Compound, Space group, Case, Theory, Remark, Result
4H-SiC, P6₃mc, "Si-on-C antisite paired with a C vacancy, 4H polytype, charge -1, C1 symmetry, local vibrational mode: the 2nd highest of 2, in a phonon gap", RPBE at r2SCAN's lattice, "its lab check passed, but had no case like this", harmonic wavenumber 641 cm-1
H migration (outward) at ZrSi₂(021) (Si termination), -, "axes c < a < b, the most weakly bound atom of an adsorbed layer of 9.8 H atoms/nm² (6 per cell), with the others left on the surface, from its most stable site up to 2.58 Å deep to that on the surface, no tunneling", r2SCAN+rVV10 + harmonic transition-state theory on rescaled rev-vdW-DF2 geometries and vibrations, not checked against measurements, log10 of the rate constant in s⁻¹ (200 °C) 10.7; log10 of the rate constant in s⁻¹ (300 °C) 11.1; log10 of the rate constant in s⁻¹ (400 °C) 11.5
"TiSi₂(001) (Strukturbericht C54, clean surface)", -, "surface Si atom (bonded to 4 Ti and Si, and to Ti of the adsorbate; 0.1 Å above the adsorbate-free surface's top heavy atom) beside reacted TiCp(NMe2)3 (split into C6H18N3Ti (on Si and Ti) and C5H5 (on Ti)), coverage 0.64 per nm²", r2SCAN on r2SCAN+rVV10 geometries, "the thin slab distorts; the surface is metastable, as it has a lower form; other products may be lower", "Bader charge of Si (ground state) -0.72 e; Bader charge of Si (with the core hole, counting its charge) -1.13 e"
w-AlN, -, "substitutional Be impurity at the Al site paired with a N vacancy, in its lowest form at each charge", HSE, not checked against measurements, transition level above the valence band top at a hydrostatic volume change of -1.5% (+2/+1) 1.484 eV; transition level above the valence band top at a hydrostatic volume change of +1.5% (+2/+1) 1.655 eV; transition level above the valence band top at -2% biaxial strain in the (001) plane (+2/+1) 1.515 eV; transition level above the valence band top at +2% biaxial strain in the (001) plane (+2/+1) 1.613 eV; transition level above the valence band top at -1% strain under uniaxial stress along [100] in the most favourable orientation (+2/+1) 1.554 eV; transition level above the valence band top at +1% strain under uniaxial stress along [100] in the most favourable orientation (+2/+1) 1.572 eV
amorphous-phase ZrSiO₄, -, "reaction Si-O + NH3 → Si-NH2 + H-O of one molecule with one Si-O bond, lowest found in a search over such bonds", rev-vdW-DF2 on r2SCAN+rVV10 geometries, the same calculation in r2SCAN+rVV10 missed its lab check on reaction energies; a learned potential made the glass; the search is unsure in glasses with a metal, "reaction energy (from the free gas and the empty glass, negative if favourable) -0.95 eV"
Ru₂Al₃, I4/mmm, "substitutional Os impurity at the Ru site, rich limits set by the pure elements or spontaneous vacancies, ignoring other compounds", r²SCAN, not checked against measurements, "solution energy (Ru-rich, Os from bulk Os) 0.52 eV; solution energy (Al-rich, Os from bulk Os) -1.40 eV"
"reaction in which HF, acting with the H₃O⁺ cation, splits the In–O bond of In(OH)₂(H₂O)–OSi(OH)₃ (a cluster model of indium silicate) in water", -, "3 further explicit waters, etchant at 1 mol/L, its parts already together, a path on which the metal first binds the new group", ωB97M-V/SMD//B3LYP-D4, "this method missed its lab check; the metal has fewer neighbors than in many solids, so may react far more easily than its film; the metal may hold too few waters; ωB97M-V's barriers on metals are below measured ones; forms with a further bridge, which can be much lower, were left out", "Gibbs energy barrier at 25 °C (largest rise from the reactants or any minimum reached first) 38.8 kJ/mol; log10 of the Eyring rate per bond in s⁻¹ (25 °C, 1 mol/L of preassociated etchant) 6.0"
reaction CN* → C* + N* on Al/Co-terminated CoAl(110) precovered with 3.3 I per nm², -, 0.91 nm² cell, r2SCAN+rVV10//rev-vdW-DF2, not checked against measurements; the slab's lower magnetic state isn't used, reaction energy (each species adsorbed separately) 0.18 eV